Computed values

r2SCAN+rVV10 predicts that amorphous germanium-tellurium-sulfur (32 at.% Ge, 30 at.% Te and 38 at.% S) (remark: a learned potential made the glass; this method failed its lab check; its conductivities tend to be low) has a thermal conductivity (Allen-Feldman, 300 K) of 0.150 W m⁻¹ K⁻¹ and a thermal diffusivity D at room temperature of 0.118 mm²/s.

r2SCAN+rVV10 gives amorphous Ti₁₅.₂Ta₇.₉Nb₂.₂Te₆.₃O₆₈.₄ (remark: a learned potential made the glass; this method failed its lab check; its conductivities tend to be low) a thermal conductivity (Allen-Feldman, 300 K) of 0.776 W m⁻¹ K⁻¹ and a thermal diffusivity D at room temperature of 0.333 mm²/s.

r2SCAN+rVV10 predicts that amorphous Si75K25 oxide (remark: a learned potential made the glass; the cells have voids; this method failed its lab check; its conductivities tend to be low) has a thermal conductivity (Allen-Feldman, 300 K) of 0.653 W m⁻¹ K⁻¹ and a thermal diffusivity D at room temperature of 0.407 mm²/s.

r2SCAN+rVV10 predicts that amorphous Sn40Ga36Al24 oxide (remark: a learned potential made the glass; this method failed its lab check; its conductivities tend to be low) has a thermal conductivity (Allen-Feldman, 300 K) of 0.863 W m⁻¹ K⁻¹ and a thermal diffusivity D at room temperature of 0.343 mm²/s.

r2SCAN+rVV10 predicts that amorphous Zn70Sn18In12 oxide (remark: a learned potential made the glass; this method failed its lab check; its conductivities tend to be low) has a thermal conductivity (Allen-Feldman, 300 K) of 0.802 W m⁻¹ K⁻¹ and a thermal diffusivity D at room temperature of 0.300 mm²/s.

r2SCAN+rVV10 predicts that amorphous Hf₂₅.₁Sr₁₅.₄O₄₇.₆N₁₁.₉ (remark: a learned potential made the glass; this method failed its lab check; its conductivities tend to be low) has a thermal conductivity (Allen-Feldman, 300 K) of 0.667 W m⁻¹ K⁻¹ and a thermal diffusivity D at room temperature of 0.304 mm²/s.

r2SCAN+rVV10 predicts that amorphous SiN₀.₀₈₇ (2.439 g/cc) (remark: a learned potential made the glass; this method failed its lab check; its conductivities tend to be low) has a thermal conductivity (Allen-Feldman, 300 K) of 0.797 W m⁻¹ K⁻¹ and a thermal diffusivity D at room temperature of 0.454 mm²/s.

r2SCAN+rVV10 gives amorphous germanium-tellurium-sulfur (35 at.% Ge, 30 at.% Te and 35 at.% S) (remark: a learned potential made the glass; this method failed its lab check; its conductivities tend to be low) a thermal conductivity (Allen-Feldman, 300 K) of 0.152 W m⁻¹ K⁻¹ and a thermal diffusivity D at room temperature of 0.118 mm²/s.